| Formula | System | Functional | Remark | Electronic adsorption energy ΔE<sub>ads</sub>, exothermic negative [eV] |
|---|---|---|---|---|
| octafluorocyclobutane adsorbed on dried amorphous SiO2, with strained, exposed Si and 1.4 free OH per nm² | coverage 0.69 per nm², intact | HSE06-D3//r2SCAN+rVV10 | the same calculation in r2SCAN+rVV10 missed its lab check; one small patch, and a learned potential made the glass; the surface is metastable, as it has a lower form | -0.35 |